Computed values

Crystal & Symmetry & Case & Theory & Remark & Result \\
\hline
GeSSe & - & 2D slab, biaxially strained in plane by -2% & DFT (PBEsol) & doubtful: the k-mesh, or the interpolation on it, may be too coarse; without LO-TO splitting & highest Γ-point phonon frequency 369 1/cm \\
AlCo2Nb & #123 & - & DFT (PBE) & - & Debye temperature ΘD from the average sound velocity 490.5 K \\